formula; space group; functional; result
Ba2RhNbO6; Fm-3m; DFT (r2SCAN); highest O NQR frequency 1.51 MHz
VRuIr; Cmcm; DFT (r2SCAN); "ε″ (interband, 3 eV) 38; ε″ (interband, 5 eV) 10"
Rh8SnGe2; Immm; DFT (r2SCAN); density of states at the Fermi level with spin-orbit coupling 0.86 per eV per atom
Cu6AmO8Cl; Fm-3m; r2SCAN+U; "ε″ (interband, 0.5 eV) 9.5; ε″ (interband, 0.75 eV) 5.8; ε″ (interband, 1 eV) 2.1; ε″ (interband, 1.25 eV) 0.75; ε″ (interband, 1.5 eV) 0.67; ε″ (interband, 2 eV) 3.4"